CaCl2·2H2O (space group Pbcn, orthorhombic), holes in the valence band by r2SCAN+SOC → thermoelectric power at 900 K and a carrier density of 1e+18 cm⁻³ 832 uV/K, thermoelectric power at 900 K and a carrier density of 1e+19 cm⁻³ 633 uV/K, thermoelectric power at 900 K and a carrier density of 1e+20 cm⁻³ 434 uV/K, thermoelectric power at 900 K and a carrier density of 1e+21 cm⁻³ 232 uV/K
ZnGe2F6 (space group C2/c, monoclinic), holes in the valence band by r2SCAN+SOC → thermoelectric power at 900 K and a carrier density of 1e+18 cm⁻³ 721 uV/K, thermoelectric power at 900 K and a carrier density of 1e+19 cm⁻³ 523 uV/K, thermoelectric power at 900 K and a carrier density of 1e+20 cm⁻³ 326 uV/K, thermoelectric power at 900 K and a carrier density of 1e+21 cm⁻³ 142 uV/K
CdSe (space group R3m), electrons by r2SCAN+SOC → thermoelectric power at 900 K and a carrier density of 1e+18 cm⁻³ -353 uV/K, thermoelectric power at 900 K and a carrier density of 1e+19 cm⁻³ -173 uV/K
Ta3Sb(PO4)6 (space group R3, rhombohedral), holes in the valence band by r2SCAN+SOC (remark: The holes are so heavy that they may hop rather than move in bands, which the calculation assumes) → thermoelectric power at 900 K and a carrier density of 1e+18 cm⁻³ 721 uV/K, thermoelectric power at 900 K and a carrier density of 1e+19 cm⁻³ 522 uV/K, thermoelectric power at 900 K and a carrier density of 1e+20 cm⁻³ 322 uV/K, thermoelectric power at 900 K and a carrier density of 1e+21 cm⁻³ 102 uV/K
In2SnTe4 (space group I-4), electrons by HSE06+SOC → thermoelectric power at 900 K and a carrier density of 1e+18 cm⁻³ -184 uV/K, thermoelectric power at 900 K and a carrier density of 1e+19 cm⁻³ -308 uV/K, thermoelectric power at 900 K and a carrier density of 1e+20 cm⁻³ -167 uV/K, thermoelectric power at 900 K and a carrier density of 1e+21 cm⁻³ -108 uV/K
KNa3WO5 (potassium sodium tungsten oxide) (space group C2/m, monoclinic), electrons as charge carriers by r2SCAN+SOC (remark: The electrons are so heavy that they may hop rather than move in bands, which the calculation assumes) → thermoelectric power at 900 K and a carrier density of 1e+18 cm⁻³ -823 uV/K, thermoelectric power at 900 K and a carrier density of 1e+19 cm⁻³ -625 uV/K, thermoelectric power at 900 K and a carrier density of 1e+20 cm⁻³ -426 uV/K, thermoelectric power at 900 K and a carrier density of 1e+21 cm⁻³ -226 uV/K
Ge2O3 (space group R-3, rhombohedral), electrons as charge carriers by HSE06+SOC → thermoelectric power at 900 K and a carrier density of 1e+18 cm⁻³ -771 uV/K, thermoelectric power at 900 K and a carrier density of 1e+19 cm⁻³ -573 uV/K, thermoelectric power at 900 K and a carrier density of 1e+20 cm⁻³ -374 uV/K, thermoelectric power at 900 K and a carrier density of 1e+21 cm⁻³ -176 uV/K
La2GaAlO6 (space group C2/m), electrons by HSE06+SOC → thermoelectric power at 900 K and a carrier density of 1e+18 cm⁻³ -564 uV/K, thermoelectric power at 900 K and a carrier density of 1e+19 cm⁻³ -366 uV/K, thermoelectric power at 900 K and a carrier density of 1e+20 cm⁻³ -181 uV/K